Simulation summary

[r2SCAN] Mn5Co6Ge (Immm): net magnetic moment μ = 1.75 μB/atom